Simulation summary

Mg8Cd15SnS24 (P1) was studied in DD-r2SCANH with spin-orbit coupling, where its theoretical band gap equals 2.28 eV.

Bi2TeS2 (R3m) was studied in r2SCANh, where its theoretical band gap equals 1.49 eV.

Within r²SCAN, Sc2MgHf (P-6m2, No. 187) is found to have a theoretical band gap of 0.00 eV.

BiMgSe2I (C2/m, No. 12) was studied in G0W0 with spin-orbit coupling, where its theoretical band gap equals 2.12 eV.

Within r2SCAN+rVV10, BiOsSb14Te24 (Cm) is found to have a theoretical band gap of 0.00 eV.

As3O2S3 (I4/mmm, No. 139) was studied in HSE, where its theoretical band gap equals 0.19 eV.

Within r²SCAN, LaNiSb (P63/mmc) is found to have a theoretical band gap of 0.00 eV.

Within HSE, Zn2GeO4 (P4122) is found to have a theoretical band gap of 3.73 eV. In experiments on Zn2GeO4 (R-3), the band gap is 4.9 eV (300 K).

GaSiO3 (I41/a, No. 88) was studied in HSE, where its theoretical band gap equals 4.39 eV.

fluorpyromorphite (Pb5(PO4)3F) was studied in r²SCAN, where its theoretical band gap equals 4.25 eV.

C4H4N2S2 (P21/c, No. 14) was studied in r2SCAN+rVV10, where its theoretical band gap equals 2.54 eV.

Mg3CdZn12S16 (I-43m, No. 217) was studied in evGW0, where its theoretical band gap equals 4.04 eV.

Within HSE, CdAlSbTe (R3m, No. 160) is found to have a theoretical band gap of 0.00 eV.

Within r²SCAN, KRh2Ge2 (I4/mmm, No. 139) is found to have a theoretical band gap of 0.00 eV.

TiGe2O6 (P-31m, No. 162) was studied in HSE, where its theoretical band gap equals 3.74 eV.

Cs12Pb11SnBr24Cl12 (C2/m, No. 12) was studied in HSEsol, where its theoretical band gap equals 3.37 eV.

Within r²SCAN, LiZnCl3 (Cmc21, No. 36) is found to have a theoretical band gap of 5.09 eV.

pyrite-type magnesium ditelluride was studied in G0W0 with spin-orbit coupling, where its theoretical band gap equals 2.10 eV.

BiScO4 (I41md, No. 109) was studied in HSE, where its theoretical band gap equals 1.40 eV.

InSiS3 (P-31m, No. 162) was studied in HSE, where its theoretical band gap equals 2.01 eV.

Within HSE06 with spin-orbit coupling, LaBiTe (P4/nmm, No. 129) is found to have a theoretical band gap of 0.00 eV.

InAl7N8 (Cm) was studied in HSE, where its theoretical band gap equals 4.53 eV.

Within r2SCAN+U, cobalt tellurite (CoTeO3) (Pnma, No. 62) is found to have a theoretical band gap of 2.84 eV.

Within r2SCAN0, Ca6ZrO8 (Fm-3m, No. 225) is found to have a theoretical band gap of 6.91 eV.

NiGa35N36 (P3m1, No. 156) was studied in HSE, where its theoretical band gap equals 2.42 eV.

Within r2SCANh, Pb7CdZr4Ti4O24 (Fmm2, No. 42) is found to have a theoretical band gap of 3.38 eV.

Within HSE, Hg8Zn3TiTe12 (P1, No. 1) is found to have a theoretical band gap of 0.52 eV.

Within HSE, Ag3SeF2 (P21/c, No. 14) is found to have a theoretical band gap of 1.04 eV.

Within r²SCAN, scheelite-type CaZnF4 is found to have a theoretical band gap of 6.05 eV.

Within HSE, TbPdAs (Pnma) (remark: 4f levels left out) is found to have a theoretical band gap of 0.00 eV.

SrBe2N2 (I4/mcm) was studied in HSE, where its theoretical band gap equals 3.07 eV.

Within HSE, LaAg(CO3)2 (Pmc21, No. 26) is found to have a theoretical band gap of 4.83 eV.